Calculated properties

Ag1 Au2 Mg2 Sc2 Zn1 (P-4m2, no. 115), neutral point defect Au$_\text{Zn}$, 32-atom simulation cell, with respect to the elemental phases | HSE (remark: doubtful: it includes the strain energy of another functional's geometry) | formation enthalpy -0.83 eV
ordered CdS$_{0.75}$Te$_{0.25}$ (Cm, no. 8), (010) slab, thickness t = 8.5 Å | r2SCAN+rVV10 | electron affinity (EA) 4.00 eV
Ca$_2$CdBi$_2$ intermetallic (Cmc2$_1$, no. 36), (010) slab, thickness t = 17.5 Å | MACE-MPA-0 (machine-learned potential) | surface formation energy 0.46 J/m²
L12 TiPd$_3$ | MVS | theoretical bandgap 0.00 eV
Ge2 Si2 Sn3 (P1, no. 1), point defect As$_\text{Si}$ (next to 3 Ge and 1 Si), 1/8 substitution | GAM | theoretical energy of the lowest unoccupied state relative to the highest occupied state 0.000 eV
As1 Cl1 Se1 (P2$_1$/m, no. 11) | MS2 | electron band mass 0.54 m_e
Ir3Co4 (Imm2) | MACE-MPA-0 (machine-learned potential) (remark: not the ground state) | cell volume per atom 12.7 A^3/atom
AgLiMnAsTe4 (I-4) | optB86b-vdW (remark: doubtful: it includes the strain energy of another functional's geometry) | alloy formation enthalpy from the I-42m parent compounds AgLi$_2$AsTe$_4$ and AgMn$_2$AsTe$_4$ -43.74 meV atom⁻¹
tantalum niobium nitride (Ta$_2$NbN$_3$) (P-6, no. 174), point defect Bi$_\text{Ta}$ (3-fold site), 1/12 substitution | rSCAN (remark: doubtful: it includes the strain energy of another functional's geometry) | substitution energy E$_{sub}$ 5.80 eV
half-Heusler MgPdSb, point defect Sn$_\text{Sb}$, Sn doping level: 12.5% | BLYP | density of states within about 0.4 eV of the Fermi energy 0.379 states/eV per atom
Ge1 Hf1 O4 (P4/nbm, no. 125), (100) slab, thickness t = 5.1 Å | r2SCAN+D3(BJ)-ATM | electron affinity (EA) 3.56 eV
Ti3Ni2Au3 (P-62m), Hf substituting for Ti, 1 in 9 | GGA-PBEsol (remark: doubtful: the average over energy may be far from the value at the Fermi level itself, and can even change the other way) | density of states within about 0.4 eV of the Fermi energy 0.845 states/eV per atom
Y2TeS (R3m), P substituting for Te, 1 in 13 | HSEsol (remark: doubtful: the average over energy may be far from the value at the Fermi level itself, and can even change the other way) | density of states within about 0.4 eV of the Fermi energy 0.167 states/eV per atom
hafnium cobalt germanide (Hf$_4$Co$_7$Ge$_6$) (Im-3m, no. 229), point defect La$_\text{Hf}$, 1/8 substitution | HSE | substitution energy E$_{sub}$ 1.21 eV
Pt2NiCuAl6 (P3m1), (11-20) surface, 8.3 Å film | HSE03 (remark: doubtful: it includes the strain energy of another functional's geometry) | surface formation energy 1.51 J/m²
HfPdIn intermetallic (P31m, no. 157), point defect Sn$_\text{In}$, 1/9 substitution | GGA-PBEsol | substitution energy E$_{sub}$ -0.25 eV